First-principles data

Calculations on one H2 molecule in amorphous SiO2 of ordinary density, built by bond switching (at one cell's bottleneck, centred 2.53 Å from the nearest atom of the undisturbed glass, closest contact H to O 2.58 Å) with transition-state theory on r2SCAN+rVV10 (remark: this method missed its lab check on average over such films; the glass is a bond-switching model; uncertain by an order of magnitude or more; this model of silica is too open, and so too permeable) yield a log10 of that cell's dilute-gas permeability in mol/(m s Pa) at 25 °C of -14.0, a log10 of that cell's dilute-gas permeability in mol/(m s Pa) at 200 °C of -13.3, a log10 of that cell's dilute-gas permeability in mol/(m s Pa) at 400 °C of -12.9 and a log10 of that cell's dilute-gas permeability in mol/(m s Pa) at 900 °C of -12.3.